First-principles data

Crystal	Space group	Case	Theory	Surface formation energy [J m⁻²]
Sc3B3N	P-3m1	(0001) surface	r2SCAN	1.63